{"formula": "LaGeN2F", "sg": "Cmcm", "xc": "DFT (PBEsol)", "polycrystalline shear wave velocity [km s⁻¹]": 2.082, "Debye temperature from elastic constants [K]": 279.2}
{"formula": "MgPtO3", "sg": "Cmcm", "xc": "r2SCAN+D3(BJ)", "effective mass of electrons [m_e]": 1.23}
{"formula": "BaSrPBr", "sg": "R3m", "xc": "DFT (PBEsol)", "remark": "doubtful", "hole eff. mass (directional harmonic avg.) [m_e]": 1.686}
{"formula": "Pb4S3Se", "sg": "P4/mmm", "xc": "PET-OMat-S (machine-learned potential)", "volume per atom [A^3/atom]": 27.9}